Simulation summary

crystal  case  functional  remark  core-level Br 3d5/2 binding energy (from the vacuum level of the adsorbate-free surface, calibrated to one measured line) [eV]
α-cristobalite SiO2(101) with 4.9 single silanols per nm²  Br atom (bonded to Ta; Br-Ta 2.40 Å) of intact adsorbed TaBr5, coverage 0.61 per nm²  PBEsol ΔSCF on r2SCAN+rVV10 geometries  its lab check passed, but had no case like this  75.20